Simulation summary

[r2SCAN] TiGeO4 in I-4m2, biaxially strained by +2% in the (001) plane: elastic strain energy = 7.906 meV atom⁻¹, ⟨σ_∥⟩ (tension positive) = 5.905 GPa
[HSE06] PdPtAgAl in I4/mmm, lattice parameters set to PdPtAgGa values: near-Fermi-level density of states (DOS, window half-width ≈ 0.2 eV) = 0.217 states/eV per atom
[HSE06] La2PAs in R-3m (remark: doubtful: it includes the strain energy of another functional's geometry): E_form = -1.81 eV atom⁻¹
[HSE06] rhombohedral LaGaO3 in R-3c, +2.4% biaxial strain in the (0001) plane: computed minimum direct band gap = 5.007 eV; vs experimental value: unstrained LaGaO3 (orthorhombic perovskite, Pnma): band gap 4.4 eV
[HSE06] ZnO in P63mc, -1% biaxial strain in the (11-20) plane: out-of-plane strain normal to (11-20) = 1.090 %
[PBEsol] Ag2HgGeS4 in I-42m, biaxially strained by -3% in the (001) plane, cell otherwise fixed: elastic strain energy = 18.71 meV atom⁻¹, ⟨σ_∥⟩ (tension positive) = -4.774 GPa
[PBEsol] PbZn3SSe3 in Cm, lattice parameters set to HgZn3SSe3 values (remark: without LO-TO splitting): ω_max(Γ) = 336 cm^-1
[HSE06] MnCo5 in P-62m (remark: doubtful: it relaxed to a cell whose proportions differ from the given one's by over 8%): computed energy gap = 0.00 eV
[r2SCAN] Sn3PbSi in R3m: near-Fermi-level density of states (DOS, window half-width ≈ 0.2 eV) = 0.104 states/eV per atom
[SevenNet-0 (machine-learned potential)] Cs3AgTe in P63/m, -1.5% [0001] uniaxial strain, lateral dimensions fixed: lowest zone-centre optic mode frequency (negative when imaginary) = -26.00 cm^-1
[LDA] RbCrS2 in R3m, biaxially strained by +1% in the (10-10) plane: largest local spin magnetic moment μ_spin = 2.848 Bohr magnetons, elastic strain energy = 1.663 meV atom⁻¹, ⟨σ_∥⟩ (tension positive) = 1.295 GPa
[HSE06] RbK2ScCl6 in R-3, +1% uniaxial strain parallel to [11-20]: computed energy gap = 5.85 eV
[HSE06] ordered SrAuP0.5Sb0.5 in Amm2: volume per atom = 25.9 Å^3/atom
[r2SCAN+rVV10] 1T-niobium disulphide: volume per atom = 19.5 Å^3/atom
[PET-MAD-S 1.6 (machine-learned potential)] Pb3MgS4 in R-3m: arithmetic mean of the Voigt and Reuss shear moduli = 29.22 GPa, polycrystalline Young's modulus (Hill) = 75.44 GPa, elastic constant C11 = 89.27 GPa, elastic constant C12 = 40.18 GPa, elastic constant C13 = 46.27 GPa, elastic constant C33 = 99.71 GPa
[HSE06] Rb3ClBr2 in P-3m1: volume per atom = 40.5 Å^3/atom